Computed values

crystal; space group; functional; formation energy [eV per atom]
MgTeO; R3; PBE; -1.2